Relaxed structures from a DFT study of Al on Ge's site next to interstitial F in Ge (Fd-3m); at the measured lattice

They can include metastable forms, forms that only their symmetry keeps from distorting, and reference structures, such as a clean host or a free molecule. Many lattices were held, and may come from another functional. Learned potentials proposed many of the starting structures, and made any amorphous part.

A supercell with the defect (1 Al, 1 F and 63 Ge atoms), relaxed in r2SCAN:
65
Lattice="-11.3141 0.0001 0 -0.0001 11.3155 0 0 0 -11.3156" pbc="T T T"
F -0.475 0.18 -11.065
Ge -4.955 0.697 -10.614
Ge -7.77 3.531 -10.625
Ge -2.093 3.534 -10.578
Ge -10.604 6.344 -10.607
Ge -4.993 6.317 -10.591
Ge -2.24 9.044 -10.605
Ge -7.747 9.185 -10.594
Al -10.408 0.971 -10.34
Ge -6.364 2.119 -9.196
Ge -3.539 4.941 -9.206
Ge -9.17 4.952 -9.19
Ge -6.339 7.781 -9.186
Ge -0.693 7.765 -9.199
Ge -9.157 10.581 -9.191
Ge -3.51 10.623 -9.215
Ge -0.66 2.28 -9.058
Ge -7.776 0.692 -7.778
Ge -2.088 0.741 -7.801
Ge -4.946 3.529 -7.782
Ge -7.767 6.374 -7.779
Ge -2.128 6.362 -7.786
Ge -10.589 9.193 -7.787
Ge -4.924 9.209 -7.785
Ge -10.584 3.649 -7.662
Ge -9.168 2.137 -6.355
Ge -3.532 2.106 -6.38
Ge -6.358 4.949 -6.37
Ge -9.202 7.773 -6.367
Ge -3.531 7.777 -6.374
Ge -6.362 10.613 -6.382
Ge -0.697 10.617 -6.39
Ge -0.717 5.021 -6.301
Ge -10.601 0.71 -4.971
Ge -4.988 0.727 -4.989
Ge -2.122 3.524 -4.957
Ge -4.947 6.36 -4.955
Ge -7.775 9.188 -4.97
Ge -2.116 9.2 -4.978
Ge -7.763 3.544 -4.934
Ge -10.6 6.397 -4.913
Ge -9.16 10.641 -3.564
Ge -3.613 10.588 -3.628
Ge -6.34 2.135 -3.529
Ge -0.685 2.12 -3.547
Ge -3.533 4.937 -3.545
Ge -9.199 4.951 -3.535
Ge -6.376 7.767 -3.547
Ge -0.713 7.8 -3.528
Ge -2.221 0.702 -2.252
Ge -7.754 0.729 -2.13
Ge -10.586 3.531 -2.118
Ge -4.922 3.529 -2.097
Ge -7.774 6.347 -2.118
Ge -2.121 6.346 -2.129
Ge -10.524 9.173 -2.147
Ge -4.965 9.176 -2.136
Ge -1.083 10.236 -1.061
Ge -9.161 2.131 -0.728
Ge -3.505 2.1 -0.683
Ge -6.367 4.931 -0.701
Ge -0.702 4.938 -0.713
Ge -3.622 7.68 -0.728
Ge -9.164 7.759 -0.674
Ge -6.362 10.603 -0.72

A supercell with the defect (1 Al, 1 F and 63 Ge atoms), relaxed in HSE06:
65
Lattice="-11.3141 0.0001 0 -0.0001 11.3155 0 0 0 -11.3156" pbc="T T T"
F -0.424 0.148 -11.078
Ge -4.957 0.698 -10.613
Ge -7.766 3.537 -10.624
Ge -2.098 3.535 -10.582
Ge -10.606 6.344 -10.607
Ge -4.991 6.32 -10.592
Ge -2.242 9.048 -10.602
Ge -7.75 9.185 -10.594
Al -10.388 0.978 -10.33
Ge -6.364 2.121 -9.196
Ge -3.538 4.943 -9.206
Ge -9.172 4.952 -9.19
Ge -6.341 7.78 -9.189
Ge -0.693 7.767 -9.199
Ge -9.147 10.581 -9.179
Ge -3.516 10.623 -9.213
Ge -0.669 2.272 -9.065
Ge -7.769 0.695 -7.77
Ge -2.093 0.738 -7.798
Ge -4.946 3.53 -7.782
Ge -7.769 6.373 -7.779
Ge -2.128 6.363 -7.786
Ge -10.591 9.193 -7.786
Ge -4.929 9.206 -7.784
Ge -10.59 3.642 -7.67
Ge -9.171 2.138 -6.357
Ge -3.532 2.107 -6.379
Ge -6.359 4.95 -6.371
Ge -9.202 7.774 -6.367
Ge -3.533 7.777 -6.375
Ge -6.359 10.613 -6.376
Ge -0.698 10.616 -6.389
Ge -0.717 5.017 -6.305
Ge -10.602 0.71 -4.97
Ge -4.984 0.726 -4.985
Ge -2.123 3.524 -4.956
Ge -4.948 6.36 -4.955
Ge -7.777 9.189 -4.967
Ge -2.117 9.199 -4.977
Ge -7.765 3.544 -4.935
Ge -10.6 6.392 -4.918
Ge -9.164 10.641 -3.561
Ge -3.609 10.587 -3.623
Ge -6.343 2.133 -3.532
Ge -0.686 2.121 -3.547
Ge -3.534 4.938 -3.545
Ge -9.198 4.952 -3.535
Ge -6.377 7.768 -3.547
Ge -0.714 7.792 -3.535
Ge -2.222 0.707 -2.247
Ge -10.532 9.165 -2.156
Ge -7.756 0.728 -2.129
Ge -10.587 3.533 -2.119
Ge -4.928 3.531 -2.1
Ge -2.123 6.346 -2.128
Ge -7.777 6.351 -2.118
Ge -4.966 9.177 -2.135
Ge -1.083 10.238 -1.059
Ge -9.154 2.14 -0.731
Ge -3.512 2.105 -0.685
Ge -6.366 4.937 -0.703
Ge -0.702 4.939 -0.713
Ge -3.62 7.684 -0.728
Ge -9.169 7.763 -0.676
Ge -6.363 10.604 -0.72

A supercell with the defect (1 Al, 1 F and 63 Ge atoms), relaxed in PBEsol:
65
Lattice="-11.3141 0.0001 0 -0.0001 11.3155 0 0 0 -11.3156" pbc="T T T"
F -0.545 0.235 -11.045
Ge -4.955 0.695 -10.616
Ge -7.773 3.52 -10.629
Ge -2.091 3.532 -10.578
Ge -10.604 6.34 -10.607
Ge -4.997 6.316 -10.591
Ge -2.234 9.036 -10.602
Ge -7.74 9.179 -10.595
Al -10.417 0.976 -10.34
Ge -6.364 2.116 -9.197
Ge -9.168 4.945 -9.196
Ge -3.541 4.939 -9.211
Ge -6.332 7.783 -9.181
Ge -0.689 7.76 -9.194
Ge -9.172 10.567 -9.206
Ge -3.507 10.62 -9.221
Ge -0.659 2.296 -9.041
Ge -7.79 0.687 -7.792
Ge -2.088 0.738 -7.805
Ge -4.946 3.526 -7.782
Ge -7.766 6.369 -7.784
Ge -2.132 6.359 -7.788
Ge -10.589 9.186 -7.781
Ge -4.917 9.211 -7.782
Ge -10.579 3.664 -7.644
Ge -9.165 2.135 -6.357
Ge -3.53 2.101 -6.384
Ge -6.357 4.949 -6.372
Ge -9.2 7.765 -6.367
Ge -3.528 7.777 -6.371
Ge -6.368 10.615 -6.391
Ge -0.697 10.617 -6.392
Ge -0.723 5.034 -6.288
Ge -10.602 0.71 -4.973
Ge -4.998 0.732 -4.995
Ge -2.123 3.518 -4.958
Ge -4.947 6.359 -4.955
Ge -7.77 9.181 -4.976
Ge -2.114 9.203 -4.976
Ge -7.762 3.544 -4.935
Ge -10.604 6.41 -4.898
Ge -9.152 10.64 -3.577
Ge -3.621 10.588 -3.638
Ge -6.336 2.142 -3.527
Ge -0.682 2.121 -3.547
Ge -3.53 4.937 -3.549
Ge -9.2 4.95 -3.538
Ge -6.372 7.767 -3.545
Ge -0.711 7.824 -3.508
Ge -2.222 0.699 -2.261
Ge -7.749 0.725 -2.138
Ge -10.583 3.53 -2.118
Ge -4.915 3.53 -2.092
Ge -7.771 6.341 -2.121
Ge -2.118 6.345 -2.132
Ge -10.5 9.19 -2.13
Ge -4.959 9.175 -2.134
Ge -1.08 10.232 -1.062
Ge -9.161 2.12 -0.737
Ge -3.498 2.096 -0.683
Ge -6.368 4.927 -0.7
Ge -0.701 4.937 -0.714
Ge -3.618 7.675 -0.728
Ge -9.154 7.751 -0.67
Ge -6.36 10.602 -0.724

A supercell with the defect (1 Al, 1 F and 63 Ge atoms), relaxed in RPBE:
65
Lattice="-11.3141 0.0001 0 -0.0001 11.3155 0 0 0 -11.3156" pbc="T T T"
F -0.586 0.27 -11.048
Ge -4.953 0.696 -10.618
Ge -7.778 3.51 -10.63
Ge -2.081 3.527 -10.572
Ge -10.605 6.34 -10.607
Ge -5.004 6.309 -10.588
Ge -2.233 9.03 -10.6
Ge -7.735 9.178 -10.595
Al -10.432 0.974 -10.34
Ge -6.364 2.113 -9.197
Ge -9.164 4.946 -9.199
Ge -3.541 4.933 -9.212
Ge -6.326 7.787 -9.175
Ge -0.687 7.758 -9.191
Ge -9.188 10.562 -9.223
Ge -3.5 10.624 -9.224
Ge -0.639 2.308 -9.025
Ge -7.802 0.682 -7.808
Ge -2.081 0.744 -7.809
Ge -4.947 3.525 -7.781
Ge -7.764 6.371 -7.785
Ge -2.134 6.356 -7.791
Ge -10.591 9.186 -7.779
Ge -4.908 9.217 -7.782
Ge -10.566 3.683 -7.626
Ge -9.159 2.133 -6.357
Ge -3.53 2.098 -6.385
Ge -6.358 4.949 -6.372
Ge -9.201 7.762 -6.366
Ge -3.525 7.775 -6.37
Ge -6.376 10.613 -6.403
Ge -0.7 10.617 -6.392
Ge -0.73 5.041 -6.278
Ge -10.603 0.713 -4.977
Ge -5.01 0.734 -5.004
Ge -2.124 3.514 -4.957
Ge -4.947 6.36 -4.955
Ge -7.768 9.179 -4.979
Ge -2.113 9.203 -4.973
Ge -7.759 3.543 -4.933
Ge -10.609 6.419 -4.889
Ge -9.146 10.646 -3.585
Ge -3.634 10.586 -3.649
Ge -6.331 2.147 -3.522
Ge -0.681 2.119 -3.545
Ge -9.204 4.947 -3.539
Ge -3.529 4.938 -3.549
Ge -6.373 7.766 -3.543
Ge -0.706 7.839 -3.491
Ge -2.227 0.693 -2.275
Ge -7.748 0.725 -2.139
Ge -10.585 3.528 -2.114
Ge -4.903 3.529 -2.086
Ge -7.77 6.334 -2.125
Ge -2.116 6.348 -2.133
Ge -10.478 9.201 -2.12
Ge -4.957 9.174 -2.133
Ge -1.083 10.22 -1.074
Ge -9.172 2.106 -0.733
Ge -3.485 2.09 -0.682
Ge -6.371 4.917 -0.702
Ge -0.703 4.937 -0.714
Ge -9.146 7.744 -0.667
Ge -3.623 7.669 -0.726
Ge -6.359 10.602 -0.725
